First-principles data

1. SrAuIn₃ (I4mm): r²SCAN quadrupole coupling size (Au) 123 MHz, highest NQR line (Au) 61.6 MHz
2. CuPdS₄ (P-1): r²SCAN+rVV10 mean Bader charge (Cu) 0.65 e, mean Bader charge (Pd) 0.42 e, mean Bader charge (S) -0.27 e
3. La₈Ir₃PTe₄ (R-3m): r²SCAN+rVV10 field gradient Vzz (Ir) -12.7 ×10²¹ V/m², field gradient's asymmetry (Ir) 0.09, quadrupole coupling size (Ir) 251 MHz, highest NQR line (Ir) 126 MHz
4. Mn₂FeRh₃ (P4/mmm): r²SCAN + SOC magnetic anisotropy constant -0.28 MJ/m³, magnetic anisotropy energy -0.048 meV per magnetic atom
5. La₁₀Sn₄O₃ (I4/mmm): r²SCAN lowest plasmon 8.72 eV, width of hyperbolic range 0.00 eV
6. film of Bi₂SiO₅(100) on BiO₂(100): r²SCAN+rVV10 with HSE06 band edges (remark: this method missed its lab check) conduction offset (film less substrate) 1.81 eV
7. Ba₆P₃Cl₂ (C2/m): r²SCAN+rVV10 electron mass (at 9° from the normal to the ab plane) 0.60 m_e, electron mass (at 9° from a) 0.70 m_e, electron mass (along b) 0.71 m_e
8. gold(II) sulfate (P-1), T = 300 K: r²SCAN+rVV10 median speed (heat carriers along the best direction) 1.5 km/s, median lifetime (heat carriers along the best direction) 7.1 ps
9. SrPt4Tl (F-43m): r²SCAN field gradient Vzz (Pt) -26.4 ×10²¹ V/m², field gradient's asymmetry (Pt) 0.00
10. Ba₃PtGe₃ (C2/m): r²SCAN field gradient Vzz (Pt) 26.0 ×10²¹ V/m², field gradient's asymmetry (Pt) 0.75
11. CdCN₂(01-12) on PdSe(110): r²SCAN+rVV10 interface dipole -0.38 eV
12. K₂HfSnTe₄ (P2/m): r²SCAN shifted to the HSE06 gap + SOC refractive index at 589 nm 2.69
13. Ca₂RuIrSi₂ (P-4m2), 193Ir Mössbauer spectrum: r²SCAN quadrupole splitting (Ir) 3.25 mm/s, field gradient Vzz (Ir) 21.1 ×10²¹ V/m², field gradient's asymmetry (Ir) 0.00
14. NiPd₃Cu₄ (P4/mmm): r²SCAN + SOC magnetic anisotropy constant -0.33 MJ/m³, magnetic anisotropy energy -0.21 meV per magnetic atom
15. La₂Pd₃PtGe₄ (P-4m2): r²SCAN field gradient Vzz (Pt) -0.21 ×10²¹ V/m², field gradient's asymmetry (Pt) 0.00
16. C12A7 (I-4), holes in the valence band: HSE06 + SOC (remark: The holes are so heavy that they may hop rather than move in bands, which the calculation assumes) Seebeck coefficient at 600 K (doping 1e+21 per cm³) 113 μV/K
17. Y₄Pd₂O (I4/mmm): r²SCAN volume 22.1 Å³ per atom
18. Sr5Ge2N6 (C2/c), holes: r²SCAN + SOC highest power factor over relaxation time (300 K) 7.5 ×10¹⁰ W/(m K² s), highest power factor over relaxation time (600 K) 13 ×10¹⁰ W/(m K² s), highest power factor over relaxation time (900 K) 15 ×10¹⁰ W/(m K² s)
19. Mg2NbN3 (C2/c), Mg on Nb's site, in the growth that favours it most: r²SCAN with HSE06 band edges formation energy with Fermi level in mid gap 3.08 eV
20. HfCrGa₅ (P4/mmm): r²SCAN + SOC orbital moments (spins along a, Cr) 0.001 μB
21. Ti6Ru5Ir (Immm): r²SCAN field gradient Vzz (Ir) 3.85 ×10²¹ V/m², field gradient's asymmetry (Ir) 0.14, quadrupole coupling size (Ir) 76.1 MHz, highest NQR line (Ir) 38.1 MHz
22. osmium disilicide (C2/m), 189Os Mössbauer spectrum: r²SCAN isomer shift against a source of ¹⁸⁹Ir (Os) 0.19 mm/s, quadrupole coupling (Os) -19.91 mm/s, field gradient Vzz (Os) -28.0 ×10²¹ V/m², field gradient's asymmetry (Os) 0.93
23. silver(I) phosphate (P-43n), structure relaxed at the r²SCAN level: G0W0 from r²SCAN computed least direct gap 2.56 eV
24. Li4FeN2 (P-1): r²SCAN electron density of states mass 4.0 m_e, effective density of conduction states at 300 K 2e+20 per cm³, distance to the next conduction band of its spin 0.02 eV, hole mass 6.7 m_e, hole density of states mass 7.0 m_e, effective density of valence states at 300 K 4.7e+20 per cm³